Computed values

1. amorphous SiO2 with 4.1 OH/nm², reaction [C2H3O2]* + WCl5 → Cl* + [C2H3O2]WCl4 at a full inhibitor layer of acetic acid (bound by AcOH + OH* → C2H3O2* + H2O; 3.4 per nm²), 1.45 nm² cell: rev-vdW-DF2//r²SCAN+rVV10 (remark: not checked against measurements; one patch of a glass that a learned potential made; the slab has a lower form) reaction energy (from the separated reactants to the adsorbed products) -0.93 eV, reaction energy (from the separated reactants to the separated products) -0.18 eV
2. AlN in the amorphous state, one Kr atom, at one cell's bottleneck, in a ring of 6 Al and 6 N atoms, centred 1.61 Å from the nearest atom of the undisturbed glass, closest contact Kr to Al 2.47 Å: r²SCAN on r²SCAN+rVV10 geometries (remark: not checked against measurements; a learned potential made the glass; bonds of the glass change; a lower path may be missing) barrier to permeation (highest point of the easiest path through the glass, relative to the free gas) 9.50 eV, barrier to diffusion (highest point of the easiest path through the glass, relative to the lowest site) 5.89 eV
3. GaN (gallium nitride), Cu substitutional on Ga, net spin 2 μB at charge 0 and 1 μB at charge -1: r2SCAN meta-GGA mass-weighted displacement ΔQ between the charge states (0/-1) 1.16 amu^½ Å, largest displacement of an atom between the charge states (0/-1) 0.08 Å
4. surface-bound H2 on silicon-terminated TaSi2(10-12): detailed balance with unit sticking on optB88-vdW//rev-vdW-DF2 (remark: the same calculation in rev-vdW-DF2 missed its lab check on binding energies) log10 of the desorption rate constant in s⁻¹ (200 °C) 11.1, log10 of the desorption rate constant in s⁻¹ (300 °C) 11.1, log10 of the desorption rate constant in s⁻¹ (400 °C) 11.0
5. bixbyite In2O3 (Ia-3), S on O's site, net spin 0 μB at charge +2 and 1 μB at charge +1: HISS (remark: a lower electronic state was found; one charge is never the lowest (negative U); the host also self-traps holes; such barriers missed their lab check, and real ones can be far lower) classical capture barrier from the configuration-coordinate curves (hole capture at charge +1) 0.00 eV
6. acid ionization [WOF3(OH)(H2O)](aq) ⇌ H⁺(aq) + [WO2F3(H2O)]⁻(aq): DLPNO-CCSD(T)/CBS//B3LYP-D4 plus ωB97M-V/SMD solvation with no outer waters and a literature proton hydration energy (remark: the same calculation in ωB97M-V/SMD missed its lab check; the method's mean absolute error on like measurements is 4.4 log units) pKa at 25 °C -5.4
7. aminated m-HfO2(001) slab carrying bridge-bonded NH2 (3.8 nm⁻²) and bridge-bonded OH (3.8 nm⁻²), reaction BuSH → SBu* + H* (by S-H scission; BuSH = butanethiol), 1.06 nm² cell: HSE06-D3(BJ)//r²SCAN+rVV10 (remark: not checked against measurements; the slab has a lower form) reaction energy (from the separated reactants to the adsorbed products, with the surface annealed) -0.99 eV
8. Ni2Si (Pnma), (101) surface, outer planes as cut: Ni/Ni/Ni/Si at depths of 0.0/0.3/0.4/0.7 Å, axes: 5.0 × 3.7 × 7.0 Å: rev-vdW-DF2 (remark: not checked against measurements) work function 4.98 eV [experimental value: Ni2Si (Pnma): work function 4.94 eV]
9. pristine (010) facet of Pnma NiSi (smallest lattice constant b), F atom (in C4F6, which has no bond to the surface; bonded to C; F-C 1.34 Å; one of 4 alike) of reacted octafluorocyclobutane (split into C4F6 (with no bond to the surface) and 2 × F (on Si)), coverage 0.89 per nm²: r²SCAN ΔSCF on r²SCAN+rVV10 geometries (remark: not checked against measurements; the thin slab distorts; the surface is metastable, as it has a lower form; other products may be lower) initial-state part of the F 1s shift (relative to F bonded to C in gaseous C4F8, after adding the adsorbate-free surface's work function) -0.46 eV
10. Si(111), with one H on each top Si atom, then modified (added H: 6.9 per nm²), recoil ejection of SiH3 from the surface, kick along the outward normal to the group SiH3 as a whole, which has 1 Si-Si bond to the surface and whose Si lies 0.68 Å below the highest atom, 1.15 nm² cell at 0 K, one trajectory after a recoil of 3.853 eV: r²SCAN molecular dynamics largest displacement in the slab (as the SiH3 comes clear) 0.40 Å
11. isolated Cu adatom at an W-alloyed close-packed step edge on Cu(100) (W in alternate edge sites): DFT (PBEsol) (remark: the same calculation in r2SCAN+rVV10 missed its lab check on barriers; the added element's arrangement is assumed) hopping barrier on the upper terrace 0.671 eV, hopping barrier along the step's foot 0.258 eV, barrier for descending the step by a hop, from its upper edge 0.667 eV, Ehrlich-Schwoebel barrier by a hop (descent saddle less terrace saddle) -0.344 eV, barrier for descending the step by exchange, from its upper edge 0.268 eV, Ehrlich-Schwoebel barrier by exchange (descent saddle less terrace saddle) -0.743 eV
12. gaseous FSO3H, name: fluorosulfonic acid: ωB97M-V without VV10//ωB97X-D3(BJ) (remark: not checked against measurements) mean static electronic polarizability 4.73 Å³
13. reaction Mo(cyclo[C(CHCH3)CHCHCHCHCH])(PhEt)* → Mo(PhEt)* + cyclo[C(CHCH3)CHCHCHCHCH]* on Mo(321), PhEt: ethylbenzene: harmonic transition-state theory on RPBE//rev-vdW-DF2 (remark: close to its periodic image, so may depend on the cell's size; only an estimate, as no saddle converged) log10 of the forward rate constant in s⁻¹ (200 °C) -5.1, log10 of the forward rate constant in s⁻¹ (300 °C) -1.8, log10 of the forward rate constant in s⁻¹ (400 °C) 0.5
14. Er-doped rocksalt AlN with 41.7% of the cation sites substituted, stress-free, one quasi-random Al28Er20N48 cell: r²SCAN+rVV10 effective coordination number of Al 4.5, mean bond length of Al 2.011 Å, effective coordination number of Er 5.6, mean bond length of Er 2.327 Å, effective coordination number of N 4.3, mean bond length of N 2.095 Å
15. N_S/V_S complex (vacancy on the opposite side of the layer) in free-standing monolayer 2H-WS2: HSE06 hybrid DFT most stable charge with Fermi level in mid gap 0.00 e, highest stable charge 1 e, lowest stable charge -1 e
16. GaAl7N8 (Cm), P on N's site, an ordered alloy, on the 2a site with 3 Al + 1 Ga neighbours at a mean 1.91 Å: HSE06 hybrid DFT distance from the P atom to its nearest neighbour, N (charge +6) 1.71 Å, displacement of the P atom from the lattice site (charge +6) 1.64 Å, distance from the P atom to its nearest neighbour, Al (charge +1) 2.21 Å, displacement of the P atom from the lattice site (charge +1) 0.00 Å, distance from the P atom to its nearest neighbour, Al (charge 0) 2.18 Å, displacement of the P atom from the lattice site (charge 0) 0.04 Å
17. ordered In0.125Al0.875N (Cm), Mg substitutional on In, an ordered alloy: r²SCAN with HSE06 band edges + a polaron self-interaction correction (remark: the host's gap may be too narrow; this method missed its lab check) transition level above valence band (0/-1) 1.01 eV, transition level below conduction band (0/-1) 3.52 eV
18. bare monoclinic ZrO2(-111), reaction Hf(NEtMe)4 → Hf(NEtMe)3* + NEtMe* (dissociative adsorption), 1.33 nm² cell: rev-vdW-DF2//r²SCAN+rVV10 (remark: not checked against measurements) reaction energy (from the separated reactants to the product) -2.32 eV, reaction energy (from the separated reactants to the product, at the best site found) -3.21 eV
19. aqueous cleavage of the Ge-Ge bond of Ge(GeH3)(OH)2-GeH3 (a cluster model of germanium) by F⁻ with NH4⁺, 3 further explicit waters, etchant at 1 mol/L, its parts already together, associative path: ωB97M-V/SMD//B3LYP-D4 (remark: this method missed its lab check; ωB97M-V's barriers for Ge and SiGe are far above those from measured etch rates) gas-phase electronic part of the Gibbs energy barrier at 25 °C 37.3 kJ/mol, continuum solvation part of the Gibbs energy barrier at 25 °C 29.7 kJ/mol, zero-point part of the Gibbs energy barrier at 25 °C -6.6 kJ/mol, thermal enthalpy part of the Gibbs energy barrier at 25 °C -1.4 kJ/mol, entropic (-TΔS) part of the Gibbs energy barrier at 25 °C 58.3 kJ/mol
20. InGaZnO4 (IGZO) (P2/m), Li-N pair (Li_Zn–N_O), Ga and Zn ordered in rows, charge -1, spin 1/2, on the O site with 2 Ga and 2 Zn at a mean 2.03 Å, about Cs symmetry, nucleus: O with 1 Ga at 2.00 Å and 3 In at 2.19 to 2.21 Å, 2.79 Å from the atom with the most spin, mean of 2 alike: HSE06 hybrid DFT net p spin on the atom (in its PAW sphere) 0.019 electrons
21. Ir (iridium) (Fm-3m), surface step with line direction [010] on the (100) plane, unreconstructed, one layer high, from the vicinal (701) surface with terraces 13.4 Å wide: r²SCAN+rVV10 on rescaled PBEsol geometries (remark: this method missed its lab check) step formation energy per period 513 meV, step formation energy per length 133.3 meV/Å
22. dissociative electron attachment to gas-phase SiO(OH) yielding O⁻ and Si(OH): PBE0-D3(BJ)//ωB97X-D3(BJ) (remark: not checked against measurements) thermochemical threshold energy at 0 K 4.22 eV
23. Ta2N (ditantalum nitride) (P-31m), Au substitutional on Ta: r2SCAN meta-GGA Bader charge of Au -0.75 e, magnetic moment of Au 0.0 μB, relaxation volume 3.9 Å³, shortest Au-N distance 2.41 Å, shortest Au-Ta distance 2.71 Å
24. Pd2Si (palladium silicide) (P-62m), 0.2 at.% excess Pd: PBEsol + transition-state theory with r²SCAN vibrations (remark: the same calculation in r2SCAN missed its lab check on diffusion in compounds; a lower path may exist; may not be converged with the cell's size; the crystal distorts easily, so it may depend on the cell) Arrhenius activation energy at 300 °C of the net-transport (not tracer) diffusivity of Si (in the basal plane) 2.42 eV
25. dissociation of adsorbed TiNI into adsorbed TiN and I on N/Ti-terminated TiN(100): harmonic transition-state theory on RPBE//rev-vdW-DF2 (remark: no saddle was found on the path) log10 of the forward rate constant in s⁻¹ (200 °C) 1.1, log10 of the forward rate constant in s⁻¹ (300 °C) 3.3, log10 of the forward rate constant in s⁻¹ (400 °C) 4.8, log10 of the backward rate constant in s⁻¹ (300 °C, per site at unit coverages) 11.9
26. the gas-phase ion-pair formation e⁻ + ZrF4(NH3) → ZrF4⁻ + NH3⁺ + e⁻: B2GP-PLYP-D3(BJ)//ωB97X-D3(BJ) (remark: not checked against measurements) thermochemical threshold energy at 0 K 10.49 eV
27. beta-silicon nitride, Rh substitutional on Si, charge +1: r2SCAN meta-GGA (remark: such values missed their lab check) initial-state N 1s binding-energy shift from the perfect crystal (one atom 1.8 Å from the defect's centre) 2.31 eV, initial-state N 1s binding-energy shift from the perfect crystal (mean over 2 atoms 1.9 Å from the defect's centre, the lower in value of 2 sorts there) 1.17 eV, initial-state N 1s binding-energy shift from the perfect crystal (one atom 1.9 Å from the defect's centre, the higher in value of 2 sorts there) 1.44 eV, initial-state N 1s binding-energy shift from the perfect crystal (one atom 2.7 Å from the defect's centre) 1.31 eV, initial-state N 1s binding-energy shift from the perfect crystal (mean over 2 atoms 3.3 Å from the defect's centre) 0.62 eV, initial-state N 1s binding-energy shift from the perfect crystal (mean over 2 atoms 4.0 Å from the defect's centre) 0.65 eV
28. AlO + Cl channel of gas-phase AlOCl dissociation: CCSD(T)//ωB97X-D3(BJ) (remark: not checked against measurements) bond dissociation energy at 0 K 4.39 eV
29. first transition state in the aqueous cleavage of the Si-O bond of Si-OH at a corner of the cage Si4O6, whose other corners bear H (a cluster model of SiO2) by HF2⁻, 3 further explicit waters, etchant at 1 mol/L, associative path; at this point: Si-F forms and H transfer: ωB97M-V/SMD//B3LYP-D4 Si-O Wiberg bond order (bond to the leaving group) 0.85, intrinsic atomic orbital charge on the central Si 1.89 e, intrinsic atomic orbital charge on the leaving O -0.90 e, Si-F Wiberg bond order (forming bond) 0.21
30. antiparallel BL HfS2 in the AbC AcB → AbC BaC sliding transition, sites lettered from the bottom, anions in capitals: optB86b-vdW (remark: not checked against measurements; sensitive to the choice of valence shells) interlayer binding energy 20.71 meV/Å², sliding barrier 11.67 meV per unit cell, sliding barrier per area 1.033 meV/Å², peak interlayer shear stress 249 MPa
31. amorphous HfO2 layer between (001)-oriented TiN electrodes with an additional 5.2 oxygen atoms per square nanometre, Hf atom (bonded to 6 O at 1.95 to 2.20 Å; bonded to the added O; 3.9 Å into the amorphous HfO2 from the electrode's outer plane) at interstitial O (4.3 Å into the amorphous HfO2 from the electrode's outer plane) in a stack: LAK ΔSCF on r²SCAN geometries (remark: atoms' shifts narrowly missed their lab check; one small model of the interface; the stack has a lower, rebuilt form; includes a wider rearrangement of the stack; atoms move off their sites; the frozen core made Hf's shifts 21% too large in test molecules) core-level Hf 4f binding-energy shift (relative to the same atom without the defect) -0.19 eV
32. gas-phase dissociative electron attachment e⁻ + SiMe(OMe)2 → Si(OMe)2 + CH3⁻: CCSD(T)//ωB97X-D3(BJ) (remark: not checked against measurements) thermochemical threshold energy at 0 K 1.60 eV